Calculated properties

r²SCAN ΔSCF on r²SCAN+rVV10 geometries gives an In atom (in C2H6InO; bonded to O and C, and to 2 O of the surface) of the adsorbed product of the step O-InMe2* + H2O2 → O-InMe(OMe)* + H2O (earlier: InMe3 binds at O-H and loses Me as CH4) on hydroxylated cubic bixbyite In2O3(111) (3.4 bridging OH/nm²) (adsorbate coverage of 0.56 per nm²) (remark: its lab check passed, but had no case like this; the product may have lower forms) a ΔE_B(In 3d5/2) relative to the substrate line of 0.97 eV, an initial-state contribution to the substrate-referenced indium 3d5/2 binding-energy shift of 0.59 eV and a relaxation contribution to the In 3d5/2 chemical shift with respect to the substrate peak of 0.38 eV.